Calculated properties

When SiSn [C2/c] (+0.5% biaxial strain parallel to (001)) is calculated with PBE, the maximum distance from Si to its first-shell neighbors is 2.636 Å and the (001) out-of-plane strain is -0.432 %.

When SnMgSiGeN4 [Cm] (+2% biaxial strain in the (001) plane, other dimensions held) is calculated with HSE06@PBE, the theoretical minimum direct band gap is 2.720 eV.

We ran r²SCAN+rVV10 on PVO3 [P4mm] (pressure: 5 GPa) and found that its theoretical bandgap energy is 0.00 eV.

When a 2D slab of VCrCl6 (vanadium chromium chloride) (+0.5% in-plane uniaxial strain perpendicular to the shortest lattice vector) is calculated with r2SCAN, the VBM depth below vacuum is 6.59 eV.

When a 2D slab of SnGeBi4Te8 is calculated with PBE (remark: doubtful), the electron affinity χ is 5.02 eV.

When YGaO3 [R-3c] is calculated with LDA, the theoretical minimum direct band gap is 3.582 eV.

We ran PBE on SnGeSi2O8 [P2/m] (under uniaxial strain of +1% in the [010] direction) and found that its average volume per atom is 9.6 A^3/atom.

When diamond (carbon) (+1.5% biaxial strain parallel to (001)) is calculated with AIREBO (force field), the E_strain is 9.103 meV per atom and the half-trace of the in-plane stress tensor (compression negative) is 16.64 GPa.

We ran LDA+U on CSiO4 [P2_1] and found that its hole effective mass (harmonic mean over directions) is 2.485 m₀.

We ran PBE on SnSiO4 [I-4] and found that its average volume per atom is 18.5 A^3/atom.

When a 2D slab of cadmium dichloride (isotropic in-plane strain of +1%) is calculated with vdW-DF2, the VBM depth below vacuum is 8.47 eV.

When YBiV2O8 (yttrium bismuth vanadium oxide) [I-4m2] is calculated with PBE+U, the unit-cell edge length a is 7.311 Å and the cell parameter along the c axis is 6.429 Å.